Calculated properties

Calculations on Ca₃CrN₃ (space group R3̄) with HSE yield a calculated band gap of 0.00 eV.